DFT results

monoclinic TeSO$_4$(010) in Cc, #9 | HSE06, as a correction to r2SCAN | HSE06 electron affinity: 3.59 eV | HSE06 ionization potential: 7.89 eV
stannite-type Cu$_2$CdSiTe$_4$(001) | HSE06, as a correction to r2SCAN | HSE06 electron affinity: 3.68 eV | HSE06 ionization potential of the most stable surface: 5.01 eV
orthorhombic AlVMoO$_7$(100) in Pnma, #62 | HSE06, as a correction to r2SCAN | HSE06 electron affinity: 5.90 eV | HSE06 ionization potential: 9.76 eV
BaV2O6 in C222, (010) surface | HSE06, as a correction to r2SCAN (remark: a learned potential puts a cut that couldn't be used 0.23 J/m² lower) | HSE06 electron affinity: 4.81 eV | HSE06 ionization potential: 9.32 eV